We ran SCAN on Ir2PdIn2Ga (space group #107) (remark: doubtful: it includes the strain energy of another functional's geometry) and found that its energy of mixing from Ir2PdGa3 and Ir2PdIn3 in the P4/mmm structure is 32.78 meV/atom.